{"compound": "a-InGaZnO₄ (cooling rate 3 K/ps)", "system": "In atom (neighbours O at 2.05, 2.12, 2.18, 2.19 and 2.22 Å; nearest metal Zn at 3.06 Å; 4.6 Å from the defect) at an O vacancy with one H 2.5 Å away (charge 0; as H on metal; the missing O was bonded to 3 In; the metals nearest to the vacant site are In at 2.1 Å, In at 2.1 Å, In at 2.2 Å, Zn at 2.9 Å and Ga at 3.5 Å)", "method": "HSE06 on r2SCAN geometries", "remark": "a learned potential made the glass; it may ionize in a larger cell; this form is never the stable one in HSE06", "s contribution to the local spin moment in the PAW sphere [electrons]": 0.006, "spin-up minus spin-down p occupancy of the atom's PAW sphere [electrons]": 0.004, "l = 2 spin population in the atom's PAW augmentation sphere [electrons]": 0.001}
{"compound": "reaction TiCpCl3* + H* → TiCpCl2* + HCl* on Si-terminated C54-TiSi2(111) precovered with 13.9 H per nm²", "system": "lateral cell area: 1.36 nm²", "method": "r2SCAN+rVV10//rev-vdW-DF2", "remark": "the same calculation in rev-vdW-DF2 missed its lab check on clean surfaces' barriers; the surface itself rearranges; may include a further rebuilding of the surface", "ΔE‡ from the separately adsorbed reactants [eV]": 1.56}
{"compound": "decomposition of surface-bound CF₃C(O)CC(CF₃)O to surface-bound CF₂C(O)CC(CF₃)O and fluorine adatom on Rh(100)", "method": "optB88-vdW//rev-vdW-DF2", "remark": "the same calculation in rev-vdW-DF2 missed its lab check", "energy barrier for the surface reaction from the adsorbed initial state [eV]": 0.95}
{"compound": "low quartz (SiO₂)", "system": "Al-S pair (Al_Si–S_O), charge 0, spin 1/2, about C1 symmetry, nucleus: S with 1 Si at 2.12 Å and 1 Al at 2.33 Å, part of the defect and with the most spin", "method": "HSE06", "remark": "the isotropic part lacks core polarization", "³³S hfcc a_iso [MHz]": 20.7, "³³S anisotropic hf interaction constant b (A_parallel = a_iso + 2b) [MHz]": 82.5}
{"compound": "borophosphosilicate glass with a 3:2:14 molar ratio of boron to phosphorus to silicon (model composition Si₂₈B₆P₄O₇₅)", "system": "reaction Si-O + HBr → Si-Br + H-O of one molecule with one Si-O bond, attack on Si bonded to 4 O, cleaving one typical 1.63 Å bond to O that bridges 2 Si at 141°", "method": "r2SCAN+rVV10", "remark": "the glass is a bond-switching model", "calculated E_g(Γ) before the molecule arrives [eV]": 5.78, "calculated Γ-point band gap of the supercell in the pre-reaction complex [eV]": 5.46, "calculated band gap E_g at Γ for the transition structure [eV]": 5.05, "calculated Γ-point band gap of the product supercell [eV]": 5.70}
{"compound": "wurtzite GaN", "space_group": "P63mc", "system": "In on Ga's site next to a vacancy of N, charge +2, spin 1/2, about Cs symmetry, nucleus: Ga with 4 N at 1.92 to 2.01 Å, 5.19 Å from the atom with the most spin", "method": "r2SCAN on HSE06 geometries", "⁶⁹Ga quadrupole coupling constant [MHz]": 19.4, "Voronoi atomic spin population ρ [electrons]": 0.004}
{"compound": "interstitial H in amorphous In-Ga-Sn-Zn oxide (In:Ga:Sn:Zn = 2:1:1:2)", "system": "18 sampled sites that can trap electrons, Fermi level at the conduction band minimum", "method": "r2SCAN", "remark": "a learned potential made the glass; not checked against measurements", "percentage of sites with q = +1 as the lowest-energy charge state [%]": 100}
{"compound": "amorphous In-Ga-Zn-O (In:Ga:Zn = 2:1:2)", "system": "O atom (neighbours Ga at 1.86 Å (which has 5 O), Zn at 1.89 Å (5 O), Zn at 1.90 Å (4 O); 3.94 Å from the defect) at an O vacancy (charge +2; the missing O was bonded to 3 In and 1 Zn; nearest metals Zn at 2.0 Å, In at 2.2 Å, In at 2.6 Å, Zn at 2.8 Å and In at 3.2 Å), 1 eV broadening, energies calibrated against the measured ZnO peak", "method": "LAK with a full core hole on r2SCAN geometries", "remark": "such values missed their lab check; a learned potential made the glass", "O K-edge absorption onset at a cross section of 0.25 Mb [eV]": 532.11, "center of mass of the O K-edge XAS spectrum between 528 and 548 eV [eV]": 538.97, "location of the 1st of 6 maxima in the O K-edge absorption cross-section [eV]": 534.4, "position of the 2nd of 6 oxygen K-edge absorption peaks [eV]": 536.3, "hν at O K-edge XAS peak 3 of 6 [eV]": 538.9, "X-ray absorption peak energy E_p (O K edge, 4th of 6 peaks) [eV]": 541.4}
{"compound": "amorphous La2Si2O7", "system": "one Ne atom", "method": "r2SCAN+rVV10", "remark": "not checked against measurements; a learned potential made the glass; in some cells the energy may include a settling of the glass, or the top is approximate, as no saddle converged, or the gas only turns or shifts at the saddle, or counted from a lower form of the glass, or a structure isn't fully relaxed", "median diffusion barrier over 5 cells (highest point on the lowest-barrier path through the glass, relative to the lowest-energy site) [eV]": 1.46, "activation energy for diffusion with ZPE correction (peak of the most favourable route through the glass, measured from the lowest-energy site, median across 5 cells) [eV]": 1.47}
{"compound": "HfSiO4", "space_group": "I41/amd", "system": "N on O's site, net spin 0 μB at charge +1 and 1 μB at charge 0", "method": "HISS", "remark": "one charge is never the lowest (negative U); the same atoms are lower as another defect; the spin is unsure", "mass-weighted structural difference ΔQ = (Σ m_i ΔR_i²)^½ between charge states +1 and 0 [amu^½ Å]": 6.01, "largest atom displacement on changing charge state, +1/0 [Å]": 0.90}
{"compound": "gas-phase abstraction Al(CH3CH(CH3)O)(CH3)2 + NH2 → Al(CH3CH(CH3)O)(CH2)(CH3) + NH3", "method": "transition-state theory with Eckart tunneling on ωB97M-V//ωB97X-D3(BJ)", "remark": "overstated, as the saddle lies below the reactants", "high-pressure-limit log₁₀(reaction efficiency per collision) at 100 °C": -2.6, "high-pressure-limit log₁₀(reaction efficiency per collision) at 200 °C": -3.1, "high-pressure-limit log₁₀(reaction efficiency per collision) at 300 °C": -3.4, "high-pressure-limit log₁₀(reaction efficiency per collision) at 400 °C": -3.6}
{"compound": "hydroxylated monoclinic ZrO2(-111), with 4.5 bridging OH per nm²", "system": "surface O atom (bonded to 3 Zr, and to Hf of the adsorbate; 0.6 Å below the adsorbate-free surface's top heavy atom) beside intact adsorbed HfBr4, coverage 0.75 per nm²", "method": "r2SCAN ΔSCF on r2SCAN+rVV10 geometries", "remark": "its lab check passed, but had no case like this; a bond of the surface opens", "BE(O 1s) relative to E_vac of the surface prior to adsorption (single-line experimental calibration) [eV]": 534.97, "ΔBE(O 1s) vs. the substrate peak [eV]": 0.31, "initial-state component of the O 1s binding energy shift with respect to the substrate line [eV]": 0.40, "O 1s final-state shift vs. the substrate line [eV]": -0.09}
{"compound": "the reaction Ni(CH2CHCH2)2* → Ni(CH2CHCH2)(CH2CHCH)* + H* on Al-terminated NiAl(100)", "method": "r2SCAN+rVV10//rev-vdW-DF2", "remark": "the same calculation in rev-vdW-DF2 missed its lab check", "energy barrier for the surface reaction from the adsorbed initial state [eV]": 0.74, "E_TS relative to the gas-phase reactant [eV]": -3.24}
{"compound": "baddeleyite-type HfO₂", "system": "Nb-Zr pair (Nb_Hf–Zr_Hf), charge 0, spin 1/2, about C1 symmetry, nucleus: O with 1 Nb at 2.04 Å, 1 Zr at 2.04 Å and 1 Hf at 2.14 Å, 2.04 Å from the atom with the most spin", "method": "PBEsol on HSE06 geometries", "remark": "the sign means little, as η is near 1", "eQV_zz/h at the ¹⁷O nucleus [MHz]": -1.16}
{"compound": "amorphous In-Ga-Zn-O (In:Ga:Zn = 5:1:6)", "system": "In atom (with a share of the trapped electrons; neighbours O at 2.15, 2.18, 2.20, 2.27 and 2.31 Å; nearest metal Zn at 2.62 Å; 2.53 Å from the defect) at interstitial H (charge -1; as a hydroxyl; nearest metals Ga at 2.4 Å, In at 2.5 Å, Ga at 2.5 Å, Zn at 2.6 Å and Zn at 2.6 Å)", "method": "r2SCAN", "remark": "such values missed their lab check, which had only other elements; a learned potential made the glass; it may ionize in a larger cell; metals trap two of the electrons, and in HSE06 such forms are almost never as stable as charge +1; includes a lasting rearrangement of the glass", "¹¹⁵In NMR quadrupolar coupling parameter C_Q [MHz]": -166, "asymmetry parameter η of the electric field gradient tensor": 0.51}
{"compound": "hexagonal BN", "system": "vacancy-H pair (V_N–Hᵢ), at the measured lattice, charge 0, atom: B with 1 H at 1.18 Å and 2 N at 1.43 Å, 1.2 Å from the defect", "method": "HSE06 ΔSCF on r2SCAN geometries", "remark": "such values missed their lab check, which had only other elements", "B 1s XPS chemical shift relative to the defect-free host [eV]": -0.66}